Calculated properties

r2SCAN predicts that Pt2Ga3 (space group P-3m1) has an energy of formation of -0.6 eV/atom.
r2SCAN predicts that CaPd2PtB (space group P4mm) has an energy of formation of -0.7 eV/atom.
r2SCAN gives Au6Zn2Ge (space group C2/m) an energy of formation of 0.0 eV/atom.
r2SCAN gives Ti16C5N3 (space group Cm) an energy of formation of -1.0 eV/atom.
r2SCAN predicts that La2IrZn7 (space group P-4m2) has an energy of formation of -0.4 eV/atom.
r2SCAN+rVV10 gives KAcAu2As2 (space group P-3m1) an energy of formation of -0.9 eV/atom.
r2SCAN gives Zr12In3Al (space group P4/mmm) an energy of formation of -0.3 eV/atom.
r2SCAN predicts that AuZn8 (space group I4/mmm) has an energy of formation of 0.0 eV/atom.
r2SCAN gives CsMnH3 (space group P63/mmc) an energy of formation of -0.2 eV/atom.
r2SCAN predicts that Y12MgCo5 (space group Immm) has an energy of formation of -0.1 eV/atom.
r2SCAN predicts that GdZnAl (space group P63/mmc) has an energy of formation of -0.5 eV/atom.
r2SCAN+rVV10 predicts that La2RhAs2 (space group P63/mmc) has an energy of formation of -1.5 eV/atom.